First-principles data

At the r2SCAN+rVV10 level, a gain peak (mostly the Si-H stretch of SiH bonded to three Si; the higher in wavenumber of 2 such) in the infrared difference spectrum (after less before, reacting groups only, field normal to the surface, 20 cm-1 line width) of the step Si-H* + Hf(MeCp)2Me(OMe) → Si-Hf(MeCp)2(OMe)* + CH4 on H-passivated Si(100)-2×1 surface made up of H–Si–Si–H dimers (lateral cell size 1.2 nm²) (remark: not checked against measurements; the product may have lower forms) shows a gain in integrated IR intensity per cell, taken as that of one line of matching height of 9.2 km/mol.
According to r2SCAN+rVV10, a gain peak (mostly the antisymmetric Si-N stretch of N bonded to Hf and two Si) in the infrared difference spectrum (after less before, reacting groups only, field normal to the surface, 20 cm-1 line width) of the step N-H* + N-HfCl3* → (N)2HfCl2* + HCl (earlier: HfCl4 binds at N-H and loses Cl as HCl) on β-Si3N4(0001) with 6.0 NH2 and 6.0 NH per nm² (1.5 nm² cell) (remark: not checked against measurements; the product may have lower forms) has a gain in integrated IR intensity per cell, taken as that of one line of matching height of 51 km/mol.
According to r2SCAN+rVV10, a gain peak (mostly the O-H stretch of hydrogen-bonded OH bonded to Si) in the infrared difference spectrum (after less before, reacting groups only, field normal to the surface, 20 cm-1 line width) of the step O-H* + MoOCl4 → O-MoOCl3* + HCl on α-cristobalite SiO2(101) with 4.9 single silanols per nm² (1.6 nm² cell) (remark: not checked against measurements; the product may have lower forms) has a gain in integrated IR intensity per cell, taken as that of one line of matching height of 120 km/mol.